DFT results

At the rev-vdW-DF2 level, a neutral Y interstitial in Y6Au5Sn (space group Cmmm) (36-atom cell, from the pure elements) (remark: doubtful: it includes the strain energy of another functional's geometry) shows a defect formation energy of 2.58 eV.
At the TM level, the monoclinic Sn₅Se₄ (010) surface (space group P2₁/c, No. 14) (11.4 Å film) shows an electron affinity of 4.16 eV.
At the PBEsol level, a neutral Ta-on-Hf antisite (site 1 of 3) in Hf5TaRu6 (space group Immm) (24-atom cell) shows a density of states within about 0.4 eV of the Fermi level of 0.606 states/eV per atom.
According to PBEsol, the monoclinic Nb₂Al₃ (001) surface (space group C2/m, No. 12) (14.3 Å film) has a surface energy of 2.94 J/m².
At the optB86b-vdW level, the tetragonal TaNbIn (100) surface (space group I4mm, No. 107) (8.7 Å film) shows a density of states within about 0.2 eV of the Fermi level of 1.146 states/eV per atom.
At the rVV10 level, the point defect Hᵢ× in trigonal Hf₂Zr₂TaS₁₀ (space group P-3m1, No. 164) (45-atom cell) shows a density of states within about 0.4 eV of the Fermi level of 0.316 states/eV per atom.
At the PBE0 level, the point defect Sn_As (6-fold site) in orthorhombic Sr₂CdAs₂ (space group Cmc2₁, No. 36) (1 in 12) shows a calculated gap between filled and empty levels of 0.958 eV, a net spin moment of the cell of 1 μB and a largest spin moment on one atom of 0.285 μB.
At the PBEsol level, the tetragonal U₂RuC₂ (001) surface (space group I4/mmm, No. 139) (18.5 Å film) shows a mean distance to the nearest neighbour of 2.208 Å, a distance between the film's outermost nuclei of 16.63 Å and a shortest distance between two atoms of 2.125 Å.
At the OFR2 level, monoclinic Co₃In₂O₈ (space group C2/m, No. 12) shows a density of states within about 0.4 eV of the Fermi level of 0.541 states/eV per atom, a spin polarisation near the Fermi level of -36.80 % and a largest spin moment on one atom of 0.326 μB.
At the r²SCAN+rVV10 level, the monoclinic CaNi₂In₂ (010) surface (space group C2/m, No. 12) (8.0 Å film) shows a work function of 3.87 eV.
According to PBEsol, the monoclinic ordered Hf₀.₅Ti₀.₅Ni (100) surface (space group P2₁/m, No. 11) (14.2 Å film) has a density of states within about 0.2 eV of the Fermi level of 0.820 states/eV per atom.
At the PBEsol level, the point defect Pb_Na in rhombohedral NaHF₂ (sodium bifluoride) (space group R-3m, No. 166) (1 in 8) shows a net spin moment of the cell of 1 μB and a largest spin moment on one atom of 0.196 μB.